DFT results

Formula, Symmetry, System, Method, Remark, Result
tetragonal Ga2MgY2, P4/mbm, -, r2SCAN meta-GGA, -, magnetic moment per atom 0.0 μB/atom
rhombohedral lithium nitrate, R-3c, -, "the study of doping limits (r²SCAN+rVV10, against HSE06's band edges)", -, CBM energy minus n-type Fermi-level pinning energy 0.71 eV; E_F − E_V at the p-type doping limit 2.04 eV
Sn24Ge7O37(CO3), P1, no spin, r²SCANh, -, mass density 5.54 g/cm³
tetragonal Ir3NiSc4, I4/mmm, (1 0 3) surface plane, r2SCAN meta-GGA, -, surface energy σ 2.0 J/m²
tetragonal Cu16BiP15N32, I-4, -, r²SCANh, -, computed E_g (with SOC) 1.32 eV; mass density 5.66 g/cm³; energy above the convex hull of competing phases 85 meV atom⁻¹
B1 zirconium carbide, -, "(1 0 0) surface plane, slab: large", "BEEF-vdW, on RPBE's structures", -, adsorption energy ΔE_H calculated with the BEEF-vdW functional -0.47 eV
orthorhombic InTi3O, Cmcm, (0 1 1) surface plane, r2SCAN meta-GGA, -, surface energy σ 1.8 J/m²
In3GaP4, I-42m, -, r2SCAN meta-GGA, -, mass density 4.60 g/cm³; energy above the convex hull of competing phases 11 meV atom⁻¹; cohesion energy 3.35 eV atom⁻¹
Rb2Pb2Te3, C2/c, -, r²SCAN+rVV10, -, G 9 GPa; E-modulus 23 GPa
tetragonal BiGdSr, P4/nmm, -, r²SCAN+rVV10, the magnetic order is undecided, magnetic moment per atom 2.9 μB/atom
trigonal Ta3Ba2NaO9, P-3m1, -, r²SCAN+rVV10, -, mass density 8.28 g/cm³; energy above the convex hull of competing phases 14 meV atom⁻¹; cohesion energy 6.88 eV atom⁻¹; N(E_F) 0.19 per eV per atom
trigonal Sn2ZrO6, P-31m, -, HSE06 hybrid DFT, -, computed energy band gap 5.1 eV
tetragonal Al12La, I4/mmm, -, r2SCAN meta-GGA, -, energy of oxygen adsorption with the regularized-restored SCAN (r²SCAN) functional -2.024 eV
perovskite VYO3, Pnma, (1 2 1) surface plane, r2SCAN meta-GGA, "on (121), O next to Y, H to O", energy barrier for H2O dissociation from the molecularly adsorbed state with the chosen functional 0.05 eV; energy of the H2O splitting transition state in the functional used for this attempt -1.17 eV
double perovskite OsNiCa2O6, -, (0 1 0) surface plane, r2SCAN meta-GGA, -, energy of hydrogen adsorption with the regularized-restored SCAN (r²SCAN) functional -1.088 eV; *CO adsorption energy ΔE from r2SCAN -0.66 eV; r²SCAN adsorption energy difference ΔE_H − ΔE_CO -0.43 eV
monoclinic Ba2SiSe4, P21/m, -, "the study of doping limits (r²SCAN+rVV10, against HSE06's band edges)", -, CBM energy minus n-type Fermi-level pinning energy 0.88 eV
orthorhombic Sn5Sr3, Cmcm, -, r2SCAN meta-GGA, -, mass density 5.59 g/cm³; energy above the convex hull of competing phases 22 meV atom⁻¹; cohesion energy 3.34 eV atom⁻¹; N(E_F) 0.41 per eV per atom
tetragonal PdSrF4, I4/mcm, -, DFT (PBEsol), -, G 23 GPa; E-modulus 62 GPa
monoclinic lanthanum chromate(V), P21/c, -, r²SCAN+rVV10, -, ΔH_f -2.9 eV atom⁻¹
hexagonal InBiO2, P63/mmc, -, "r²SCAN, for its lowest face", -, surface energy γ 0.72 J/m²; work function 3.82 eV
orthorhombic GaLa3O6, Cmc21, -, "the study of doping limits (r²SCAN, against HSE06's band edges)", -, CBM energy minus n-type Fermi-level pinning energy 0.98 eV; E_F − E_V at the p-type doping limit 1.09 eV
cubic IrV6Ge, Pm-3, -, r2SCAN meta-GGA, -, G 108 GPa; E-modulus 280 GPa
tetragonal Sr2GeSiAs4, I-4, -, HSE06 hybrid DFT, -, computed energy band gap 1.0 eV
tetragonal zinc aluminum selenide, I-4, -, "HSE06 with spin-orbit coupling where it matters, at 300 K", -, "m*_DOS,h (HSE06) 1.89 m0"
cubic NiTi2, Fd-3m, -, r2SCAN meta-GGA, the magnetic order is undecided, largest local moment 0.10 μ_B; saturation magnetization 0.07 T; unsigned degree of spin polarisation at E_F 15 %; energy of the lowest non-ferromagnetic order relative to the ferromagnetic state 1 meV per magnetic atom
gallium phosphide, -, "(1 1 0) surface plane, slab: large", r2SCAN meta-GGA, -, energy of adsorption of H2O using the density functional chosen for this attempt -1.00 eV
CrB-type niobium monoboride, -, -, r2SCAN meta-GGA, -, K_0 273 GPa
rhombohedral SnCa17Sr9O27, R3m, -, r2SCAN meta-GGA, -, ΔH_f -3.0 eV atom⁻¹
monoclinic InCd2AgS4, Cm, -, HSE06+D3, -, average volume per atom 24 A^3/atom
monoclinic MoGeAs, C2/m, (2 0 -1) surface plane, the study of adsorption in HSE06+D4 (starting from r²SCAN's structures), -, CO adsorption energy (HSE06+D4) -1.67 eV
LaPd2P2, I4/mmm, -, r2SCAN meta-GGA, -, G 57 GPa; E-modulus 151 GPa
orthorhombic Mn3Rb2S4, Ibam, -, r²SCAN+rVV10, -, equilibrium crystal shape (ECS) elongation 1.03; flatness of the minimum-surface-energy crystal shape 1.475; fractional area of the dominant set of symmetry-equivalent faces on the Wulff polyhedron 57 %; weighted surface energy γ̄ (Wulff shape) 0.56 J/m²; formation energy ΔE_f for a 5 nm crystallite -1.204 eV atom⁻¹; equilibrium morphology sphericity 0.91